SrSn2SbAs [C2/m]
functional: r2SCAN50
energy of mixing ΔE_mix (reference states: SrSn₂Sb₂ and SrSn₂As₂, both in space group R-3m): 20.67 meV atom⁻¹